Computed values

A pair made of a chlorine substitutional on oxygen and a missing oxygen atom (Cl_O–V_O) in monoclinic ZrO2 (charge 0, spin 1/2, on the O site with 3 Zr at a mean 2.09 Å and the O site with 3 Zr at a mean 2.09 Å, about C1 symmetry, nucleus: Zr with 6 O at 2.03 to 2.32 Å and 1 Cl at 2.47 Å, 4.59 Å from the atom with the most spin) was studied in PBEsol on HSE06 geometries (remark: hardly checked against measurements for such a metal; the orbital term is left out, and may be large; the isotropic part lacks core polarization), where its Zr-91 spin-dipolar hyperfine constant A_dip (A∥ = A_iso + 2A_dip) equals -0.77 MHz.

Ca on Al's site next to Mg on Al's site in wurtzite AlN (space group P63mc) (charge 0, spin 1, about Cs symmetry, nucleus: Al with 4 N at 1.86 to 1.94 Å, 1.94 Å from the atom with the most spin) was studied in HSE06 (remark: the ground state is unsure; the isotropic part lacks core polarization), where its smallest-magnitude principal value of the ²⁷Al hyperfine tensor equals -9.81 MHz, its intermediate-magnitude principal component of A(²⁷Al) equals -11.1 MHz and its aluminum-27 A-tensor principal value with the largest magnitude equals -11.4 MHz.

Within RPBE//r2SCAN+rVV10, the etch step (*O)SiF3 + H2O(g) → *OH + SiF3(OH)(g) (H2O breaking the last Si-O back bond; once the site has reacted with 1 HF) on α-quartz SiO2(0001) with 9.7 F per nm² (1.44 nm² cell) (remark: not checked against measurements) is found to have a pre-reaction adsorption energy (negative = favorable) of 0.01 eV, an energy of reaction for infinitely separated reactants and products of -0.37 eV, a reaction energy ΔEr (free reactants to adsorbed products, desorption excluded) of -0.22 eV and a desorption energy of the gas-phase product of -0.15 eV.

CH3I adspecies on the Si termination of Mo5Si3(110) was studied in r2SCAN+rVV10//rev-vdW-DF2 (remark: the same calculation in rev-vdW-DF2 missed its lab check), where its adsorption energy E_ads (negative = bound) equals -1.01 eV and its energy of formation from CH4(g), HI(g) and H2(g) equals -0.27 eV.